Computed values

Compound & System & Method & Remark & 0/-1 trap level above the valence band edge of amorphous Y$_{2}$O$_{3}$ [eV] & Energy from the 0/-1 transition level up to the amorphous Y$_{2}$O$_{3}$ CBM [eV] & 0/-1 trap level above the valence band edge of amorphous SiO$_{2}$ [eV] & Energy from the 0/-1 transition level up to the amorphous SiO$_{2}$ CBM [eV] \\
\hline
O vacancy in the vicinity of the a-SiO$_{2}$/a-Y$_{2}$O$_{3}$ interface & distance to interface 1 = 2.7 Å, in a-Y$_{2}$O$_{3}$, Y coordination number 4 & HSE & one site in one model; the glass itself may hold the carrier; this method missed its lab check & 4.40 & 0.75 & 5.92 & 1.55 \\